Computed values

| Formula | Space group | System | Method | EA [eV] |
|---|---|---|---|---|
| (100) Li$_{4}$CuNBr$_{2}$ surface | #71 | 9.1 Å slab | HISS+SOC | 2.69 |
| CdZn$_{4}$O$_{5}$ (cadmium zinc oxide) | #82 | (100) facet, 14.7 Å slab | HSE | 4.66 |